DFT results

K$_2$CdSnI$_6$ (R3) (-2% biaxial strain in the (0001) plane) was studied in GLLB-SC, where its mean electron mass equals 0.36 electron masses.

C$_{10}$H$_4$N$_2$S$_2$ (P$\bar{1}$) (+0.5% biaxial strain in the (010) plane) was studied in LDA, where its mean electron mass equals 2.33 electron masses.